Calculated properties

transition-state theory on ωB97M-V//r2SCAN+rVV10 run on α-cristobalite SiO2(101) with 4.9 single silanols per nm², reaction O-H* + SbBr3 → O-SbBr2* + HBr (first ligand exchange), 1.63 nm² cell (remark: r2SCAN+rVV10 missed its lab check on barriers; a higher saddle may lie on the way; the products lie above the transition state) finished: log10 of the reaction rate per free site in s⁻¹ from the gas at 1 Torr and 100 °C = -1.7, log10 of the reaction rate per free site in s⁻¹ from the gas at 1 Torr and 200 °C = -1.3, log10 of the reaction rate per free site in s⁻¹ from the gas at 1 Torr and 300 °C = -1.1, log10 of the reaction rate per free site in s⁻¹ from the gas at 1 Torr and 400 °C = -0.9, log10 of the rate coefficient in s⁻¹ for crossing the barrier out of the adsorbed state at 100 °C = 1.8, log10 of the rate coefficient in s⁻¹ for crossing the barrier out of the adsorbed state at 200 °C = 4.1
transition-state theory on rev-vdW-DF2//r2SCAN+rVV10 run on amorphous Si₂N₂O surface with 1.7 NH₂/nm², 3.4 OH/nm² and 3.4 NH/nm², etch step (*N)(*O)2SiF + H2O(g) → (*O)2SiF(OH) + *NH (H2O breaking the Si-N back bond), Si bound before reaction to one F (1.59 Å), two O (1.62 and 1.62 Å) and one N (1.70 Å), of which the 1.70 Å bond breaks, 1.18 nm² in-plane cell (remark: r2SCAN+rVV10 missed its lab check on barriers; a lower path may exist; its edge-sharing tetrahedra may be unusually reactive; one patch of a glass that a learned potential made; one site of one small amorphous model; the path runs on past a lower adduct; the surface is metastable, as it has a lower form) finished: log10 of the reaction rate per free site in s⁻¹ from the gas phase at 1 Torr and 250 °C = -5.3, log10 of the reaction rate per free site in s⁻¹ from the gas phase at 1 Torr and 600 °C = -2.3, common logarithm of the rate coefficient in s⁻¹ for crossing the barrier from the adsorbed state at 25 °C = -12.2, common logarithm of the rate coefficient in s⁻¹ for crossing the barrier from the adsorbed state at 250 °C = -1.6, common logarithm of the rate coefficient in s⁻¹ for crossing the barrier from the adsorbed state at 600 °C = 4.1
transition-state theory on HSE06-D3(BJ)//r2SCAN+rVV10 with a ωB97M-V cluster correction run on β-Si₃N₄(0001) with 6.0 × 10¹⁴ Cl/cm² and 6.0 × 10¹⁴ NH/cm², etch step (*N)SiCl3 + HF(g) → *NH + SiCl3F(g) (HF breaking the last Si-N back bond; once the site has reacted with 2 HCl), 1.50 nm² surface cell (remark: r2SCAN+rVV10 missed its lab check on barriers; a higher saddle may lie on the way; includes the strain of a crowded layer) finished: log10 of the reaction rate per free site in s⁻¹ from the gas phase at 1 Torr and 25 °C = -9.5, log10 of the reaction rate per free site in s⁻¹ from the gas phase at 1 Torr and 250 °C = -4.5, log10 of the reaction rate per free site in s⁻¹ from the gas phase at 1 Torr and 600 °C = -1.8, common logarithm of the rate coefficient in s⁻¹ for crossing the barrier from the adsorbed state at 25 °C = -2.6, common logarithm of the rate coefficient in s⁻¹ for crossing the barrier from the adsorbed state at 250 °C = 3.6
transition-state theory on RPBE//r2SCAN+rVV10 run on H-terminated Ge(111) (one H per surface Ge atom), etch step (*Ge)Ge(OH)3 + H2O(g) → *GeH + Ge(OH)4(g) (H2O breaking the last Ge-Ge back bond), 1.25 nm² surface cell (remark: r2SCAN+rVV10 missed its lab check on barriers) finished: log10 of the reaction rate per free site in s⁻¹ from the gas phase at 1 Torr and 25 °C = -23.6, log10 of the reaction rate per free site in s⁻¹ from the gas phase at 1 Torr and 250 °C = -12.6, log10 of the reaction rate per free site in s⁻¹ from the gas phase at 1 Torr and 600 °C = -6.7, common logarithm of the rate coefficient in s⁻¹ for crossing the barrier from the adsorbed state at 25 °C = -15.2
transition-state theory on r2SCAN+rVV10 run on HfO₂(-111) (monoclinic, chlorinated surface, 9.2 Cl/nm²), ligand transfer Cl* + Htfac → tfac* + HCl (tfac = trifluoroacetylacetonate), which hands tfac to a top Hf atom (originally bonded to 4 O and 3 Cl), 1.31 nm² surface cell (remark: this method missed its lab check on barriers; a higher saddle may lie on the way; a lower path may exist; includes the strain of a crowded layer) finished: log10 of the reaction rate per free site (s⁻¹) from the gas at 1 Torr and 150 °C = -10.2, log10 of the reaction rate per free site (s⁻¹) from the gas at 1 Torr and 250 °C = -8.3, log10 of the reaction rate per free site (s⁻¹) from the gas at 1 Torr and 350 °C = -7.0, log10 of the unimolecular rate constant in s⁻¹ at 150 °C, adsorbed state to transition state = -3.6, log10 of the unimolecular rate constant in s⁻¹ at 250 °C, adsorbed state to transition state = -0.6, log10 of the unimolecular rate constant in s⁻¹ at 350 °C, adsorbed state to transition state = 1.4
transition-state theory on HSE06-D3(BJ)//r2SCAN+rVV10 run on clean Si₀.₅Ge₀.₅(001)-(2×1) surface of a layer commensurate with the silicon lattice (−2.0% in-plane strain), reaction Si2H6(g) → Si2H5* + H* (dissociative adsorption; Si2H5 goes to the Ge atom and H to the Si atom) at the two atoms of one dimer (bare Si and bare Ge), 2.36 nm² surface cell (remark: r2SCAN+rVV10 missed its lab check on barriers; one random arrangement of the alloy) finished: log10 of the reaction rate per free site in s⁻¹ from the gas at 1 Torr and 600 °C = 4.3, log10 of the reaction rate per free site in s⁻¹ from the gas at 1 Torr and 800 °C = 3.9, log10 of the reaction rate per free site in s⁻¹ from the gas at 1 Torr and 1000 °C = 3.7, log10 of the rate coefficient in s⁻¹ for crossing the barrier out of the adsorbed state at 400 °C = 9.2, log10 of the rate coefficient in s⁻¹ for crossing the barrier out of the adsorbed state at 600 °C = 9.7, log10 of the rate coefficient in s⁻¹ for crossing the barrier out of the adsorbed state at 800 °C = 10.0
transition-state theory on r2SCAN+rVV10 run on clean InAs(110), etch step CH3F(g) → CH3 (on 1 As) + F (on 1 In) (CH3F breaking its C-F bond), 1.57 nm² surface cell (remark: not checked against measurements) finished: log10 of the reaction rate per free site in s⁻¹ from the gas phase at 1 Torr and 25 °C = -2.2, log10 of the reaction rate per free site in s⁻¹ from the gas phase at 1 Torr and 250 °C = -0.5, log10 of the reaction rate per free site in s⁻¹ from the gas phase at 1 Torr and 600 °C = 0.7, common logarithm of the rate coefficient in s⁻¹ for crossing the barrier from the adsorbed state at 25 °C = 0.2, common logarithm of the rate coefficient in s⁻¹ for crossing the barrier from the adsorbed state at 250 °C = 4.8, common logarithm of the rate coefficient in s⁻¹ for crossing the barrier from the adsorbed state at 600 °C = 7.3
transition-state theory on r2SCAN+rVV10 run on Si(110), with one H on each top Si atom, etch step (*Si)(*SiH)2Si(OCH3) + HCl(g) → (*Si)(*SiH)SiCl(OCH3) + *SiH2 (HCl breaking the Si-Si chain bond), 1.25 nm² cell (remark: this method missed its lab check on barriers) finished: log10 of the reaction rate per free site in s⁻¹ from the gas phase at 1 Torr and 25 °C = -19.2, log10 of the reaction rate per free site in s⁻¹ from the gas phase at 1 Torr and 250 °C = -9.7, log10 of the reaction rate per free site in s⁻¹ from the gas phase at 1 Torr and 600 °C = -4.5, common logarithm of the rate coefficient in s⁻¹ for crossing the barrier from the adsorbed state at 25 °C = -13.0, common logarithm of the rate coefficient in s⁻¹ for crossing the barrier from the adsorbed state at 250 °C = -2.0
transition-state theory on rev-vdW-DF2//r2SCAN+rVV10 run on (11-20) facet of α-AlF₃, ligand transfer F* + B(CH3)3 → CH3* + BF(CH3)2, which hands CH3 to a top Al atom (originally bonded to 5 F), 1.39 nm² surface cell (remark: r2SCAN+rVV10 missed its lab check on barriers; the products lie above the transition state) finished: log10 of the reaction rate per free site (s⁻¹) from the gas at 1 Torr and 150 °C = 0.5, log10 of the reaction rate per free site (s⁻¹) from the gas at 1 Torr and 250 °C = 0.4, log10 of the reaction rate per free site (s⁻¹) from the gas at 1 Torr and 350 °C = 0.3, log10 of the unimolecular rate constant in s⁻¹ at 150 °C, adsorbed state to transition state = 9.7, log10 of the unimolecular rate constant in s⁻¹ at 250 °C, adsorbed state to transition state = 10.6, log10 of the unimolecular rate constant in s⁻¹ at 350 °C, adsorbed state to transition state = 11.2
transition-state theory on rev-vdW-DF2//r2SCAN+rVV10 run on clean GaSb(110), etch step CH3Cl(g) → CH3 (on 1 Sb) + Cl (on 1 Ga) (CH3Cl breaking its C-Cl bond), 1.58 nm² surface cell (remark: not checked against measurements) finished: log10 of the reaction rate per free site in s⁻¹ from the gas phase at 1 Torr and 25 °C = 0.3, log10 of the reaction rate per free site in s⁻¹ from the gas phase at 1 Torr and 250 °C = 1.0, log10 of the reaction rate per free site in s⁻¹ from the gas phase at 1 Torr and 600 °C = 1.7, common logarithm of the rate coefficient in s⁻¹ for crossing the barrier from the adsorbed state at 25 °C = 3.9, common logarithm of the rate coefficient in s⁻¹ for crossing the barrier from the adsorbed state at 250 °C = 7.2, common logarithm of the rate coefficient in s⁻¹ for crossing the barrier from the adsorbed state at 600 °C = 9.0
transition-state theory on HSE06-D3(BJ)//r2SCAN+rVV10 run on fluorinated β-Ga2O3(010), with 2.9 terminal F and 8.7 bridging F per nm², etch step *GaF2 + HCl(g) → *GaF2-Cl + H (on 1 O) (HCl splitting its H-Cl bond), at a site with one Ga that starts bonded to F at 1.75, F at 1.99, O at 1.87, O at 1.87 and O at 2.05 Å, 1.37 nm² cell (remark: not checked against measurements; the surface is metastable, as it has a lower form) finished: log10 of the reaction rate per free site in s⁻¹ from the gas phase at 1 Torr and 25 °C = 3.9, log10 of the reaction rate per free site in s⁻¹ from the gas phase at 1 Torr and 250 °C = 3.1, log10 of the reaction rate per free site in s⁻¹ from the gas phase at 1 Torr and 600 °C = 2.8, common logarithm of the rate coefficient in s⁻¹ for crossing the barrier from the adsorbed state at 25 °C = 4.5, common logarithm of the rate coefficient in s⁻¹ for crossing the barrier from the adsorbed state at 250 °C = 7.9, common logarithm of the rate coefficient in s⁻¹ for crossing the barrier from the adsorbed state at 600 °C = 9.8
transition-state theory on RPBE//r2SCAN+rVV10 run on clean Al(111), reaction SiH4 → SiH3* + H* (dissociative adsorption), 1.10 nm² surface cell (remark: r2SCAN+rVV10 missed its lab check on barriers; a barrierless path may exist; a higher saddle may lie on the way) finished: log10 of the reaction rate per free site in s⁻¹ from the gas at 1 Torr and 100 °C = -9.6, log10 of the reaction rate per free site in s⁻¹ from the gas at 1 Torr and 200 °C = -6.9, log10 of the reaction rate per free site in s⁻¹ from the gas at 1 Torr and 300 °C = -5.1, log10 of the reaction rate per free site in s⁻¹ from the gas at 1 Torr and 400 °C = -3.8
transition-state theory on ωB97M-V//r2SCAN+rVV10 run on fluorinated α-Al₂O₃(0001) with 15.3 F/nm², ligand transfer F* + BI3 → I* + BFI2, which hands I to a top Al atom (originally bonded to 3 O and 3 F), 1.37 nm² surface cell (remark: r2SCAN+rVV10 missed its lab check on barriers; a surface atom is also pulled from its site) finished: log10 of the reaction rate per free site (s⁻¹) from the gas at 1 Torr and 150 °C = -27.8, log10 of the reaction rate per free site (s⁻¹) from the gas at 1 Torr and 250 °C = -22.3, log10 of the reaction rate per free site (s⁻¹) from the gas at 1 Torr and 350 °C = -18.6, log10 of the unimolecular rate constant in s⁻¹ at 150 °C, adsorbed state to transition state = -20.3, log10 of the unimolecular rate constant in s⁻¹ at 250 °C, adsorbed state to transition state = -13.9, log10 of the unimolecular rate constant in s⁻¹ at 350 °C, adsorbed state to transition state = -9.6
transition-state theory on r2SCAN+rVV10 run on clean Ni(111), reaction H2O → OH* + H* (dissociative adsorption), 0.83 nm² surface cell (remark: this method missed its lab check on barriers) finished: log10 of the reaction rate per free site in s⁻¹ from the gas at 1 Torr and 100 °C = -0.9, log10 of the reaction rate per free site in s⁻¹ from the gas at 1 Torr and 200 °C = -0.1, log10 of the reaction rate per free site in s⁻¹ from the gas at 1 Torr and 300 °C = 0.4, log10 of the reaction rate per free site in s⁻¹ from the gas at 1 Torr and 400 °C = 0.8, log10 of the rate coefficient in s⁻¹ for crossing the barrier out of the adsorbed state at 100 °C = 1.7, log10 of the rate coefficient in s⁻¹ for crossing the barrier out of the adsorbed state at 200 °C = 4.0
transition-state theory on RPBE//r2SCAN+rVV10 run on rutile SnO₂(110), hydroxylated with 4.7 terminal OH/nm² and 4.7 bridging OH/nm², reaction O-InCl2* + H2O → O-InCl(OH)* + HCl (co-reactant's ligand exchange; following O-H* + InCl3 → O-InCl2* + HCl; the grafted In is bonded to one O and one OH of the surface), 1.29 nm² surface cell (remark: r2SCAN+rVV10 missed its lab check on barriers; sensitive to the slab's thickness) finished: log10 of the reaction rate per free site in s⁻¹ from the gas at 1 Torr and 100 °C = -6.5, log10 of the reaction rate per free site in s⁻¹ from the gas at 1 Torr and 200 °C = -4.8, log10 of the reaction rate per free site in s⁻¹ from the gas at 1 Torr and 300 °C = -3.7, log10 of the reaction rate per free site in s⁻¹ from the gas at 1 Torr and 400 °C = -2.9, log10 of the rate coefficient in s⁻¹ for crossing the barrier out of the adsorbed state at 100 °C = -0.7, log10 of the rate coefficient in s⁻¹ for crossing the barrier out of the adsorbed state at 200 °C = 2.1
transition-state theory on r2SCAN+rVV10 run on H-terminated Ge(001)-(2×1) except at the reaction site, reaction Ge2H6(g) → Ge2H5* + H* (dissociative adsorption; Ge2H5 goes to the Ge atom and H to the Sn atom) at the two atoms of one dimer (bare Ge and bare Sn), 2.56 nm² surface cell (remark: this method missed its lab check on barriers) finished: log10 of the reaction rate per free site in s⁻¹ from the gas at 1 Torr and 300 °C = -0.8, log10 of the reaction rate per free site in s⁻¹ from the gas at 1 Torr and 400 °C = -0.4, log10 of the reaction rate per free site in s⁻¹ from the gas at 1 Torr and 500 °C = -0.1, log10 of the rate coefficient in s⁻¹ for crossing the barrier out of the adsorbed state at 300 °C = 5.8, log10 of the rate coefficient in s⁻¹ for crossing the barrier out of the adsorbed state at 400 °C = 6.8, log10 of the rate coefficient in s⁻¹ for crossing the barrier out of the adsorbed state at 500 °C = 7.6